Simulation summary

Sn₃Hg₂PbS₆ (space group No. 162) by DFT-PBEsol (remark: doubtful: the cell and its end members may not have kept one structure) -> energy of mixing from SnHgS2 and SnPbS2 in the P-3m1 structure 27.96 meV/atom